orthorhombic Ca₂CuUS₅ in Cmc2₁ by r2SCAN shifted to the HSE06 gap -> real part of the refractive index for E ∥ a at 589 nm 2.88, refractive index at 589 nm for light polarized along b 3.13, c-axis refractive index at 589 nm 2.56
TlCd2InF8 in P2/m by r2SCAN shifted to the HSE06 gap -> RI at 589 nm (vibration direction 19° from a) 1.66, RI at 589 nm (19° from the c axis) 1.68, refractive index at 589 nm for light polarized along b 1.71
monoclinic CaPb₂SnS₄ in P2/m by r2SCAN+rVV10 shifted to the HSE06 gap -> refractive index at 589 nm for light polarized along b 4.08, RI at 589 nm (51° from the c axis) 4.16, RI at 589 nm (vibration direction 32° from a) 4.09
triclinic KCuP₃O₉ in P1 by r2SCAN shifted to the HSE06 gap -> RI at 589 nm (41° from the c axis) 1.48, principal refractive index at 589 nm (48° from b) 1.52, RI at 589 nm (vibration direction 32° from a) 1.53
monoclinic Sr₃Sm₂PuN₆ in C2/m by r2SCAN shifted to the HSE06 gap -> RI at 589 nm (55° from the c axis) 2.43, RI at 589 nm (38° from the c axis) 2.86, RI at 589 nm (vibration direction 37° from a) 2.96
rhombohedral K₄In₃RuO₈ in R-3m by r2SCAN shifted to the HSE06 gap -> real part of the refractive index at 589 nm with the electric field perpendicular to c 2.08, c-axis refractive index at 589 nm 1.89
triclinic C₁₈H₂₆Mo₄N₆O₁₄ in P-1 by r2SCAN+rVV10 shifted to the HSE06 gap -> RI at 589 nm (vibration direction 28° from a) 1.83, principal refractive index at 589 nm (39° from b) 1.90, RI at 589 nm (31° from the c axis) 1.99
orthorhombic Sr₃PbBr₈ in C222 by r2SCAN+rVV10 shifted to the HSE06 gap -> real part of the refractive index for E ∥ a at 589 nm 1.82, refractive index at 589 nm for light polarized along b 1.83, c-axis refractive index at 589 nm 1.85
monoclinic SrCo₂(PO₄)₂·2H₂O in C2/m by r2SCAN+U shifted to the HSE06 gap -> refractive index at 589 nm for light polarized along b 1.69, RI at 589 nm (vibration direction 24° from a) 1.70, RI at 589 nm (49° from the c axis) 1.73
rhombohedral Sr₃Ga₂(SeO₃)₆ in R-3c by r2SCAN shifted to the HSE06 gap -> real part of the refractive index at 589 nm with the electric field perpendicular to c 1.89, c-axis refractive index at 589 nm 1.75
orthorhombic Sr₃CaMnTi₃O₁₂ in Pma2 by r2SCAN+U shifted to the HSE06 gap -> real part of the refractive index for E ∥ a at 589 nm 2.44, refractive index at 589 nm for light polarized along b 2.38, c-axis refractive index at 589 nm 2.38
tetragonal AgAlGeSe₄ in I-4 by r2SCAN+rVV10 shifted to the HSE06 gap -> real part of the refractive index at 589 nm with the electric field perpendicular to c 2.82, c-axis refractive index at 589 nm 2.79
monoclinic RbLiMnCl₄ in P2₁/m by r2SCAN+U+rVV10 shifted to the HSE06 gap -> refractive index at 589 nm for light polarized along b 1.70, RI at 589 nm (vibration direction 35° from a) 1.71, RI at 589 nm (44° from the c axis) 1.73
monoclinic K₃Cd₂SbO₆ in C2/m by r2SCAN shifted to the HSE06 gap -> refractive index at 589 nm normal to the ab plane 1.84, refractive index at 589 nm for light polarized along b 1.92, real part of the refractive index for E ∥ a at 589 nm 1.92
Na2LiBN2 in C2/m by r2SCAN shifted to the HSE06 gap -> refractive index at 589 nm for light polarized along b 1.74, n(589 nm) nearly ⊥ ab 1.81, RI at 589 nm (vibration direction 8° from a) 1.97
(BIBr2)(BI3) in Pm by r2SCAN+rVV10 shifted to the HSE06 gap -> refractive index at 589 nm for light polarized along b 1.76, RI at 589 nm (vibration direction 29° from a) 2.10, RI at 589 nm (58° from the c axis) 2.15
orthorhombic CsRb₂GaAs₂ in Ibam by r2SCAN+rVV10 shifted to the HSE06 gap -> real part of the refractive index for E ∥ a at 589 nm 2.76, refractive index at 589 nm for light polarized along b 2.88, c-axis refractive index at 589 nm 3.22
triclinic C₈H₁₆F₄O₂Te in P-1 by r2SCAN+rVV10 shifted to the HSE06 gap -> principal refractive index at 589 nm (47° from b) 1.58, RI at 589 nm (vibration direction 32° from a) 1.61, RI at 589 nm (39° from the c axis) 1.64
monoclinic C₂H₈NO₅P in P2₁/c by r2SCAN+rVV10 shifted to the HSE06 gap -> RI at 589 nm (15° from the c axis) 1.50, refractive index at 589 nm for light polarized along b 1.59, RI at 589 nm (vibration direction 26° from a) 1.61
triclinic C₁₂H₁₀Cl₂N₆O₈ in P-1 by r2SCAN+rVV10 shifted to the HSE06 gap -> RI at 589 nm (33° from the c axis) 1.57, principal refractive index at 589 nm (42° from b) 1.83, principal refractive index at 589 nm (50° from b) 2.06
monoclinic KLaCr₂O₈ in P2₁/c by r2SCAN shifted to the HSE06 gap -> refractive index at 589 nm for light polarized along b 2.05, RI at 589 nm (vibration direction 32° from a) 2.09, RI at 589 nm (35° from the c axis) 2.15
monoclinic CaNi₂O₄ in P2/c by r2SCAN+U shifted to the HSE06 gap -> refractive index at 589 nm normal to the ab plane 2.30, real part of the refractive index for E ∥ a at 589 nm 2.58, refractive index at 589 nm for light polarized along b 2.65
SrCeO2Br in Cmc21 by r2SCAN+U shifted to the HSE06 gap -> real part of the refractive index for E ∥ a at 589 nm 1.92, refractive index at 589 nm for light polarized along b 1.88, c-axis refractive index at 589 nm 1.97
rhombohedral RbLi₂AcBr₆ in R-3 by r2SCAN+rVV10 shifted to the HSE06 gap -> real part of the refractive index at 589 nm with the electric field perpendicular to c 1.73, c-axis refractive index at 589 nm 1.70
Zn3BeS4 in I-42m by r2SCAN shifted to the HSE06 gap -> real part of the refractive index at 589 nm with the electric field perpendicular to c 2.36, c-axis refractive index at 589 nm 2.35
BaZnBe2(BO3)2F2 in P-3 by r2SCAN shifted to the HSE06 gap -> real part of the refractive index at 589 nm with the electric field perpendicular to c 1.69, c-axis refractive index at 589 nm 1.65
triclinic C₁₂H₁₆O₃ in P-1 by r2SCAN+rVV10 shifted to the HSE06 gap -> RI at 589 nm (44° from the c axis) 1.54, RI at 589 nm (vibration direction 28° from a) 1.79, principal refractive index at 589 nm (19° from b) 1.99
YAu2O4 in C2/c by r2SCAN shifted to the HSE06 gap -> RI at 589 nm (21° from the c axis) 2.64, refractive index at 589 nm for light polarized along b 3.21, RI at 589 nm (vibration direction 64° from a) 3.86
rhombohedral HgIn₂NpCl₆ in R3 by r2SCAN+rVV10 shifted to the HSE06 gap -> real part of the refractive index at 589 nm with the electric field perpendicular to c 2.21, c-axis refractive index at 589 nm 2.50
monoclinic PaOCl in C2/m by r2SCAN+rVV10 shifted to the HSE06 gap -> RI at 589 nm (vibration direction 48° from a) 2.45, RI at 589 nm (34° from the c axis) 2.93, refractive index at 589 nm for light polarized along b 3.07
monoclinic Mn₂AsPO₇ in Cm by r2SCAN+U shifted to the HSE06 gap -> RI at 589 nm (33° from the c axis) 1.75, refractive index at 589 nm for light polarized along b 1.78, RI at 589 nm (vibration direction 45° from a) 1.78
rhombohedral Tl₃Sc₃HfS₈ in R-3m by r2SCAN shifted to the HSE06 gap -> real part of the refractive index at 589 nm with the electric field perpendicular to c 2.91, c-axis refractive index at 589 nm 2.97